DFT results

| Crystal | Symmetry | System | Method | Remark | Result |
|---|---|---|---|---|---|
| ordered CuGa0.5Al0.5S2 | I-4 | - | WC | - | mh* (harmonic average over directions) 0.549 m₀ |
| 2H-SnS2 | P-3m1 | +2.4% shear strain between [1-100] and [11-20] | rev-vdW-DF2 | - | mh* (harmonic average over directions) 0.810 m₀; strain energy per atom 1.841 meV per atom; shear stress 1.069 GPa |
| CdGeZn2O4 | P2/m | - | AM05 | - | mh* (harmonic average over directions) 0.651 m₀ |
| Ba6SbP5 | P31m | - | BLYP | - | mh* (harmonic average over directions) 0.670 m₀ |
| ordered Ba0.5Sr0.5SnSe2 | P2/m | - | LDA | doubtful | mh* (harmonic average over directions) 0.267 m₀ |
| ordered RbMg0.5Zn0.5F3 | Fm-3m | - | TASK | doubtful | mh* (harmonic average over directions) 5.207 m₀ |
| YScIn2N4 | R3m | +3% biaxial strain in the (0001) plane, other dimensions held | PBEsol | - | mh* (harmonic average over directions) 0.631 m₀; direction-averaged in-plane stress σip (positive for tension) 11.89 GPa |
| Sn2SeTe | Pmn21 | +2.4% uniaxial strain along [100] | rev-vdW-DF2 | - | mh* (harmonic average over directions) 0.212 m₀; strain energy per atom 2.063 meV per atom; applied uniaxial stress (σ > 0 for tension) 0.915 GPa |
| titanite-type CaGe2O5 | C2/c | at 16 GPa | AM05 | - | mh* (harmonic average over directions) 2.628 m₀ |
| CaNiBr6 | R-3 | - | r²SCAN | doubtful | mh* (harmonic average over directions) 2.294 m₀ |
| Ca3HfZrO7 | I4mm | - | r²SCAN | - | mh* (harmonic average over directions) 1.374 m₀ |
| CHI3 | P6_3 | at 3 GPa | TASK | - | mh* (harmonic average over directions) 0.655 m₀ |
| ordered Zn0.5Cd0.5SnO3 | R3 | - | PBEsol | - | mh* (harmonic average over directions) 2.061 m₀ |
| BaBiPO6 | P312 | - | mBJ | doubtful | mh* (harmonic average over directions) 5.559 m₀ |
| Li2SnTe3 | Imm2 | - | r²SCAN | doubtful | mh* (harmonic average over directions) 0.942 m₀ |
| Ag2MnCl4 | I-4 | - | PBEsol | - | mh* (harmonic average over directions) 1.153 m₀; largest atomic spin magnetic moment 4.211 Bohr magnetons |